Relaxed structures from a DFT study of these cases:
- solid Er(C9H15O2)3(bipy) (C9H15O2 has SMILES CC(C)C(=O)C=C([O-])C(C)C); molecular crystal
- gaseous Er(C9H15O2)3(bipy) (C9H15O2 has SMILES CC(C)C(=O)C=C([O-])C(C)C)

They can include metastable forms, forms that only their symmetry keeps from distorting, and reference structures, such as a clean host or a free molecule. Many lattices were held, and may come from another functional.

The crystal (ErC37H53N2O6), relaxed in rev-vdW-DF2 with the lattice free:
{"group": "P-1", "cell": {"a": 12.915, "b": 16.77, "c": 17.291, "alpha": 91.25, "beta": 92.64, "gamma": 94.36}, "sites": [["C", "2i", 0.0074, 0.3097, 0.8268], ["C", "2i", 0.0105, 0.7171, 0.7583], ["C", "2i", 0.0111, 0.5657, 0.7578], ["C", "2i", 0.0451, 0.3497, 0.8962], ["C", "2i", 0.0556, 0.6448, 0.7965], ["C", "2i", 0.0598, 0.951, 0.2008], ["C", "2i", 0.0602, 0.8855, 0.0711], ["C", "2i", 0.0651, 0.9208, 0.9322], ["C", "2i", 0.0696, 0.6392, 0.2964], ["C", "2i", 0.0718, 0.0851, 0.269], ["C", "2i", 0.0917, 0.6647, 0.2139], ["C", "2i", 0.0977, 0.8596, 0.5607], ["C", "2i", 0.1101, 0.9302, 0.1337], ["C", "2i", 0.1119, 0.447, 0.5056], ["C", "2i", 0.1133, 0.4483, 0.0345], ["C", "2i", 0.1175, 0.8749, 0.9971], ["C", "2i", 0.1178, 0.7864, 0.974], ["C", "2i", 0.1182, 0.9612, 0.3403], ["C", "2i", 0.1195, 0.0042, 0.2631], ["C", "2i", 0.1343, 0.3299, 0.939], ["C", "2i", 0.144, 0.7758, 0.4467], ["C", "2i", 0.1459, 0.5187, 0.4722], ["C", "2i", 0.1481, 0.4317, 0.5804], ["C", "2i", 0.1705, 0.3745, 0.015], ["C", "2i", 0.173, 0.6527, 0.7897], ["C", "2i", 0.1761, 0.7345, 0.2156], ["C", "2i", 0.1847, 0.2179, 0.5523], ["C", "2i", 0.1849, 0.8392, 0.5078], ["C", "2i", 0.2059, 0.07, 0.5624], ["C", "2i", 0.2133, 0.5729, 0.5159], ["C", "2i", 0.2188, 0.4879, 0.6197], ["C", "2i", 0.2295, 0.1478, 0.033], ["C", "2i", 0.2324, 0.9875, 0.7627], ["C", "2i", 0.2387, 0.6553, 0.857], ["C", "2i", 0.2534, 0.3986, 0.7327], ["C", "2i", 0.2544, 0.1546, 0.5831], ["C", "2i", 0.2706, 0.4715, 0.6952], ["C", "2i", 0.2723, 0.1638, 0.671], ["C", "2i", 0.2758, 0.8104, 0.5562], ["C", "2i", 0.2802, 0.9167, 0.7507], ["C", "2i", 0.2803, 0.3308, 0.2323], ["C", "2i", 0.2827, 0.1295, 0.1014], ["C", "2i", 0.2882, 0.3955, 0.0167], ["C", "2i", 0.2942, 0.3892, 0.3022], ["C", "2i", 0.301, 0.0026, 0.8889], ["C", "2i", 0.3022, 0.0483, 0.9632], ["C", "2i", 0.3025, 0.4762, 0.2755], ["C", "2i", 0.3141, 0.3844, 0.7989], ["C", "2i", 0.3422, 0.8889, 0.8109], ["C", "2i", 0.345, 0.6812, 0.8579], ["C", "2i", 0.3509, 0.1381, 0.3623], ["C", "2i", 0.3509, 0.0692, 0.099], ["C", "2i", 0.3523, 0.9323, 0.8809], ["C", "2i", 0.3607, 0.028, 0.0293], ["C", "2i", 0.3716, 0.8568, 0.5598], ["C", "2i", 0.3751, 0.1674, 0.7027], ["C", "2i", 0.3894, 0.3582, 0.4292], ["C", "2i", 0.3898, 0.4433, 0.8259], ["C", "2i", 0.3928, 0.3722, 0.3495], ["C", "2i", 0.4005, 0.5147, 0.7866], ["C", "2i", 0.4027, 0.1826, 0.7815], ["C", "2i", 0.4031, 0.6933, 0.9372], ["C", "2i", 0.4222, 0.6112, 0.971], ["C", "2i", 0.4459, 0.6993, 0.3965], ["C", "2i", 0.4486, 0.0969, 0.3861], ["C", "2i", 0.4544, 0.724, 0.1583], ["C", "2i", 0.4546, 0.8446, 0.613], ["C", "2i", 0.4572, 0.8719, 0.1344], ["C", "2i", 0.4626, 0.0251, 0.3315], ["C", "2i", 0.4715, 0.3491, 0.5645], ["C", "2i", 0.4792, 0.349, 0.4769], ["C", "2i", 0.4819, 0.8081, 0.1933], ["C", "2i", 0.4848, 0.4368, 0.5936], ["C", "2i", 0.4957, 0.2542, 0.0673], ["Er", "2i", 0.1591, 0.1614, 0.8408], ["Er", "2i", 0.3614, 0.667, 0.6663], ["H", "2i", 0.002, 0.3986, 0.917], ["H", "2i", 0.011, 0.9237, 0.7183], ["H", "2i", 0.0142, 0.5861, 0.2967], ["H", "2i", 0.0181, 0.0995, 0.0744], ["H", "2i", 0.0293, 0.4342, 0.0394], ["H", "2i", 0.0294, 0.7184, 0.6969], ["H", "2i", 0.0318, 0.5638, 0.6965], ["H", "2i", 0.0321, 0.8815, 0.5263], ["H", "2i", 0.0369, 0.6885, 0.3279], ["H", "2i", 0.0374, 0.9445, 0.3552], ["H", "2i", 0.0374, 0.7596, 0.9643], ["H", "2i", 0.0383, 0.6447, 0.8584], ["H", "2i", 0.0425, 0.5142, 0.7868], ["H", "2i", 0.0437, 0.7736, 0.7863], ["H", "2i", 0.0577, 0.4034, 0.4737], ["H", "2i", 0.0693, 0.8059, 0.5914], ["H", "2i", 0.0711, 0.9858, 0.9443], ["H", "2i", 0.0743, 0.4407, 0.2403], ["H", "2i", 0.0745, 0.2856, 0.2379], ["H", "2i", 0.0774, 0.1174, 0.2143], ["H", "2i", 0.0801, 0.7977, 0.4107], ["H", "2i", 0.1007, 0.9099, 0.8766], ["H", "2i", 0.1106, 0.2139, 0.5817], ["H", "2i", 0.1118, 0.1233, 0.3156], ["H", "2i", 0.1141, 0.721, 0.4751], ["H", "2i", 0.1185, 0.6136, 0.1809], ["H", "2i", 0.12, 0.5329, 0.4135], ["H", "2i", 0.1228, 0.3759, 0.6074], ["H", "2i", 0.1245, 0.9063, 0.6044], ["H", "2i", 0.1245, 0.4939, 0.99], ["H", "2i", 0.1307, 0.0596, 0.5898], ["H", "2i", 0.1425, 0.6255, 0.3273], ["H", "2i", 0.1445, 0.4753, 0.0904], ["H", "2i", 0.1488, 0.7866, 0.2463], ["H", "2i", 0.155, 0.3296, 0.0603], ["H", "2i", 0.156, 0.752, 0.0194], ["H", "2i", 0.156, 0.9998, 0.3874], ["H", "2i", 0.1591, 0.7798, 0.9203], ["H", "2i", 0.1592, 0.906, 0.3371], ["H", "2i", 0.1681, 0.2092, 0.4894], ["H", "2i", 0.1764, 0.1953, 0.031], ["H", "2i", 0.1823, 0.0117, 0.7178], ["H", "2i", 0.1905, 0.9536, 0.1282], ["H", "2i", 0.1917, 0.0626, 0.4993], ["H", "2i", 0.1946, 0.7531, 0.1568], ["H", "2i", 0.1948, 0.3522, 0.7107], ["H", "2i", 0.1986, 0.9002, 0.0076], ["H", "2i", 0.2007, 0.0145, 0.246], ["H", "2i", 0.203, 0.6465, 0.9125], ["H", "2i", 0.2053, 0.76, 0.4081], ["H", "2i", 0.2131, 0.8939, 0.4784], ["H", "2i", 0.2154, 0.3458, 0.1931], ["H", "2i", 0.2225, 0.2786, 0.5626], ["H", "2i", 0.2269, 0.3803, 0.3393], ["H", "2i", 0.2347, 0.4879, 0.2375], ["H", "2i", 0.2414, 0.6303, 0.4932], ["H", "2i", 0.2478, 0.7172, 0.2457], ["H", "2i", 0.2571, 0.0238, 0.5818], ["H", "2i", 0.2648, 0.2688, 0.2509], ["H", "2i", 0.2695, 0.884, 0.6953], ["H", "2i", 0.2717, 0.1628, 0.155], ["H", "2i", 0.2817, 0.0957, 0.3638], ["H", "2i", 0.3028, 0.3279, 0.8287], ["H", "2i", 0.3066, 0.4418, 0.9741], ["H", "2i", 0.3069, 0.5192, 0.3248], ["H", "2i", 0.3149, 0.3601, 0.4566], ["H", "2i", 0.3166, 0.4193, 0.0744], ["H", "2i", 0.3297, 0.3428, 0.0024], ["H", "2i", 0.3308, 0.1627, 0.5567], ["H", "2i", 0.3406, 0.19, 0.4006], ["H", "2i", 0.3496, 0.5726, 0.9721], ["H", "2i", 0.3508, 0.7227, 0.9759], ["H", "2i", 0.3521, 0.3338, 0.2001], ["H", "2i", 0.3569, 0.1604, 0.3031], ["H", "2i", 0.3676, 0.6712, 0.4055], ["H", "2i", 0.373, 0.4878, 0.2425], ["H", "2i", 0.3734, 0.8669, 0.1178], ["H", "2i", 0.3743, 0.7183, 0.1329], ["H", "2i", 0.3799, 0.9085, 0.5224], ["H", "2i", 0.3815, 0.834, 0.803], ["H", "2i", 0.3931, 0.3236, 0.5783], ["H", "2i", 0.3932, 0.9823, 0.3302], ["H", "2i", 0.3956, 0.0538, 0.1511], ["H", "2i", 0.3984, 0.9105, 0.9294], ["H", "2i", 0.4125, 0.9797, 0.0268], ["H", "2i", 0.4234, 0.4723, 0.5694], ["H", "2i", 0.4362, 0.8168, 0.2448], ["H", "2i", 0.4376, 0.1632, 0.6629], ["H", "2i", 0.4399, 0.4345, 0.8771], ["H", "2i", 0.44, 0.5353, 0.4237], ["H", "2i", 0.4416, 0.0743, 0.4456], ["H", "2i", 0.4429, 0.2815, 0.1065], ["H", "2i", 0.449, 0.7609, 0.4204], ["H", "2i", 0.4556, 0.2452, 0.0097], ["H", "2i", 0.4558, 0.6186, 0.0306], ["H", "2i", 0.4569, 0.7014, 0.3338], ["H", "2i", 0.4592, 0.5626, 0.8048], ["H", "2i", 0.4615, 0.6775, 0.2019], ["H", "2i", 0.4691, 0.0069, 0.6508], ["H", "2i", 0.4738, 0.046, 0.2722], ["H", "2i", 0.4774, 0.5803, 0.9365], ["H", "2i", 0.4786, 0.9325, 0.1588], ["H", "2i", 0.4839, 0.4403, 0.6572], ["H", "2i", 0.4905, 0.8049, 0.9099], ["H", "2i", 0.4919, 0.2871, 0.8877], ["H", "2i", 0.4986, 0.1362, 0.918], ["N", "2i", 0.2394, 0.1091, 0.9653], ["N", "2i", 0.2424, 0.0298, 0.8297], ["N", "2i", 0.2491, 0.5583, 0.5879], ["N", "2i", 0.3424, 0.529, 0.723], ["O", "2i", 0.0332, 0.1458, 0.9295], ["O", "2i", 0.0349, 0.0706, 0.7864], ["O", "2i", 0.0498, 0.2521, 0.7943], ["O", "2i", 0.1899, 0.2733, 0.9191], ["O", "2i", 0.1918, 0.1668, 0.7109], ["O", "2i", 0.2043, 0.6599, 0.7211], ["O", "2i", 0.2582, 0.7458, 0.593], ["O", "2i", 0.338, 0.1912, 0.8345], ["O", "2i", 0.3956, 0.6966, 0.7974], ["O", "2i", 0.4297, 0.6545, 0.5481], ["O", "2i", 0.4525, 0.79, 0.6635], ["O", "2i", 0.4755, 0.3734, 0.3115]]}

A free molecule (37 C, 1 Er, 53 H, 2 N and 6 O atoms), relaxed in rev-vdW-DF2:
99
pbc="F F F"
H -0.578 3.799 5.384
H 4.764 4.48 0.926
H -2.387 2.196 4.662
H 4.691 2.96 -1.086
H 1.41 4.099 3.929
H 2.916 4.368 2.579
H 0.323 -2.275 4.324
H 1.039 -2.876 -3.45
H -2.823 2.155 -3.103
H -2.079 0.957 2.492
H 2.743 1.382 -1.314
H -2.794 -3.149 1.227
H -3.376 -4.211 2.544
H -1.686 -4.323 1.98
H -4.159 -2.189 3.872
H -3.596 -1.093 2.58
H -3.027 -0.867 4.261
H 4.038 -1.138 2.065
H 3.627 -2.767 2.657
H 4.782 -1.756 3.57
H 2.228 0.746 4.814
H 3.246 0.936 3.359
H 3.954 0.291 4.867
H -3.184 -2.318 -4.398
H -1.701 -1.349 -4.616
H -2.788 -1.003 -3.249
H -3.342 -4.039 -2.548
H -3.011 -2.769 -1.332
H -2.009 -4.239 -1.376
H 3.656 -3.625 -1.26
H 3.96 -2.116 -0.357
H 5.15 -2.698 -1.561
H 3.152 -3.504 -3.796
H 4.587 -2.497 -4.074
H 2.983 -1.914 -4.587
H 0.076 0.349 -4.781
H 1.487 1.054 -3.964
H 0.999 1.654 -5.578
H -0.128 4.427 -3.269
H 0.892 4.04 -4.683
H 1.367 3.478 -3.054
H -4.063 2.143 1.227
H -5.616 2.57 0.455
H -4.149 3.527 0.108
H -4.243 -0.282 0.284
H -4.564 -0.517 -1.45
H -5.83 0.185 -0.405
H -1.802 -3.048 4.14
H 2.505 -1.751 4.662
H -1.115 -3.559 -3.625
H 3.809 -0.801 -2.464
H -1.137 2.544 -4.579
H -4.656 1.958 -1.787
O -1.135 -1.143 1.558
O 1.529 -0.451 1.818
O -0.904 -1.308 -1.264
O 1.792 -0.776 -0.98
O 0.14 1.453 -1.768
O -2.011 1.096 -0.056
C -0.494 3.241 4.45
C 3.94 3.779 0.78
C -1.494 2.355 4.056
C 3.903 2.942 -0.332
C 0.621 3.408 3.633
C 2.905 3.714 1.708
C 0.273 -1.73 3.38
C 0.835 -2.208 -2.614
C -2.142 1.823 -2.317
C -1.329 1.662 2.858
C 2.826 2.068 -0.469
C 0.714 2.678 2.441
C 1.857 2.805 1.505
C -0.936 -1.756 2.661
C 1.44 -1.085 2.921
C -0.51 -2.056 -2.217
C 1.912 -1.567 -1.982
C -0.761 1.829 -2.591
C -2.691 1.482 -1.066
N -0.253 1.81 2.075
N 1.831 1.996 0.424
C -2.517 -3.628 2.178
C -3.294 -1.619 3.5
C 3.858 -1.737 2.971
C 3.051 0.297 4.236
C -2.363 -1.81 -3.866
C -2.547 -3.509 -2.001
C 4.076 -2.608 -1.333
C 3.52 -2.466 -3.8
C 0.625 1.287 -4.609
C 0.511 3.654 -3.724
C -4.527 2.511 0.299
C -4.745 0.153 -0.595
C -2.116 -2.557 3.202
C 2.704 -1.126 3.775
C -1.599 -2.806 -2.979
C 3.352 -1.81 -2.43
C -0.262 2.343 -3.938
C -4.2 1.564 -0.862
Er 0.071 0.183 0.142

A free molecule (37 C, 1 Er, 53 H, 2 N and 6 O atoms), relaxed in rev-vdW-DF2:
99
pbc="F F F"
H 1.05 -3.303 -5.549
H -5.275 -0.901 -3.765
H 2.938 -2.581 -4.04
H -5.346 0.482 -1.656
H -1.26 -2.571 -5.013
H -3.098 -1.821 -4.522
H 1.391 -4.621 0.496
H -1.126 1.629 4.24
H 1.321 4.442 -1.064
H 2.383 -1.154 -2.042
H -3.194 0.851 -0.405
H 3.679 -1.134 2.131
H 4.826 -2.451 2.52
H 3.122 -2.56 3.041
H 5.437 -2.687 0.062
H 4.306 -1.374 -0.37
H 4.173 -2.973 -1.162
H -2.946 -3.506 0.78
H -2.012 -4.426 1.986
H -3.089 -5.289 0.853
H -0.978 -4.702 -2.233
H -2.363 -3.7 -1.715
H -2.464 -5.481 -1.621
H 2.364 4.24 3.473
H 0.679 4.234 2.888
H 1.965 3.524 1.881
H 3.458 2.109 4.288
H 3.152 1.341 2.7
H 2.593 0.549 4.194
H -4.388 0.017 1.454
H -4.327 1.697 2.062
H -5.336 0.482 2.892
H -2.456 -1.523 4.314
H -3.197 -1.859 2.727
H -4.232 -1.471 4.133
H -1.397 4.357 1.628
H -2.674 3.416 0.83
H -2.772 5.202 0.863
H -1.77 4.475 -2.708
H -2.998 5.259 -1.677
H -2.896 3.477 -1.751
H 3.63 0.991 -2.852
H 4.77 2.33 -3.163
H 3.081 2.441 -3.731
H 4.111 1.145 -0.295
H 4.001 2.725 0.515
H 5.3 2.431 -0.675
H 3.509 -4.001 1.022
H -0.674 -5.481 0.141
H 0.975 2.433 4.583
H -3.236 0.851 4.183
H -0.72 5.323 -0.596
H 3.417 3.818 -1.655
O 1.746 -1.316 0.368
O -0.835 -2.216 -0.072
O 0.833 1.057 1.618
O -1.731 0.01 1.397
O -0.933 2.055 -0.543
O 1.604 1.131 -1.183
C 0.861 -2.682 -4.671
C -4.369 -0.712 -3.186
C 1.907 -2.287 -3.84
C -4.413 0.052 -2.022
C -0.434 -2.271 -4.369
C -3.149 -1.23 -3.608
C 1.057 -3.591 0.356
C -0.883 1.243 3.249
C 0.968 3.413 -0.977
C 1.608 -1.5 -2.729
C -3.226 0.262 -1.322
C -0.655 -1.478 -3.235
C -1.997 -0.979 -2.849
C 2 -2.559 0.519
C -0.307 -3.367 0.077
C 0.414 1.474 2.747
C -1.872 0.514 2.565
C -0.394 3.204 -0.687
C 1.887 2.376 -1.227
N 0.362 -1.111 -2.429
N -2.052 -0.245 -1.718
C 3.788 -2.224 2.231
C 4.394 -2.461 -0.211
C -2.392 -4.442 0.953
C -1.792 -4.617 -1.496
C 1.615 3.654 2.917
C 2.732 1.524 3.701
C -4.383 0.638 2.363
C -3.276 -1.242 3.635
C -2.087 4.345 0.771
C -2.305 4.407 -1.748
C 3.726 2.086 -2.912
C 4.243 2.229 -0.438
C 3.436 -2.906 0.902
C -1.248 -4.56 -0.061
C 1.406 2.282 3.578
C -3.204 0.247 3.26
C -1.329 4.402 -0.562
C 3.331 2.721 -1.573
Er -0.065 -0.034 -0.157
